Simulation summary

Calculations on Ge substituting for Al in AgAlSSe (I212121) (1 in 8) with DFT (LDA) (remark: doubtful: it includes the strain energy of another functional's geometry) yield an energy of substitution of 2.59 eV.
With r2SCAN+rVV10, we obtain for a Zn dopant on an Al site in Al$_2$Ni$_5$Ge (C2/m) (1 out of 8) (remark: doubtful: it includes the strain energy of another functional's geometry) an energy of substitution of 0.63 eV.
Calculations on P substituting for Ge in GeSi4 (I41/a) (1 in 8) with PET-MAD-S 1.6 (machine-learned potential) yield an energy of substitution of 0.00 eV.
Calculations on an Y dopant on a Sc site (next to 2 Cu and 10 Ga) in Ga$_9$Cu$_2$Sc$_3$ (C2/m) (1 out of 6) with DFT (r2SCAN) yield an energy of substitution of -0.32 eV.
With DFT (LDA), we obtain for a Pb dopant on a Sn site in SnV$_3$ (P4/mmm) (1 out of 8) (remark: doubtful: it includes the strain energy of another functional's geometry) an energy of substitution of 0.98 eV.
Calculations on Y substituting for Zr in MgZrNb2O8 (P2) (1 in 4) with DFT (PBEsol) yield an energy of substitution of 2.20 eV.
With r2SCAN+rVV10, we obtain for a S dopant on a P site in In$_6$PAs$_2$Sb$_3$ (P3m1) (1 out of 4) an energy of substitution of -0.35 eV.
Calculations on Sn substituting for As in LaAuAs (P63/mmc) (1 in 8) with DFT (LDA) (remark: doubtful: it includes the strain energy of another functional's geometry) yield an energy of substitution of 0.62 eV.
Calculations on a Mn dopant on a Fe site (14-fold site) in Fe$_3$Ta$_2$Ti (P4/mmm) (1 out of 12) with DFT (PBEsol) yield an energy of substitution of -0.11 eV.
Calculations on a Sb dopant on a W site in MoWTa$_2$S$_8$ (P$\bar{6}$m2) (1 out of 4) with PET-OMAD-S (machine-learned potential) (remark: doubtful: it includes the strain energy of another functional's geometry) yield an energy of substitution of 5.18 eV.
Calculations on Ge substituting for Si in SmCu2Si2 (C2/m) (1 in 12) with PET-OMat-S (machine-learned potential) yield an energy of substitution of 0.17 eV.
With DFT (PBEsol), we obtain for a Cd dopant on a Li site in Ni$_2$LiP$_2$ (I4/mmm) (1 out of 5) an energy of substitution of 1.69 eV.
Calculations on Sc substituting for Mg (site 1 of 2) in Mg2SiO4 (P-3m1) (1 in 8) with DFT (PBEsol) yield an energy of substitution of 0.18 eV.
Calculations on Sn substituting for Si in Cr3Si (Pm-3n) (1 in 8) with DFT (r2SCAN) yield an energy of substitution of 2.94 eV.
Calculations on an Y dopant on a Ca site in BiCaO$_2$I (I4mm) (1 out of 5) with DFT (LDA) (remark: doubtful: it includes the strain energy of another functional's geometry) yield an energy of substitution of -0.25 eV.
Calculations on a vanadium dopant on a Ca site in scheelite-type MoCaO$_4$ (I4$_1$/a) (1 out of 8) with optB88-vdW (remark: doubtful: it includes the strain energy of another functional's geometry) yield an energy of substitution of 4.73 eV.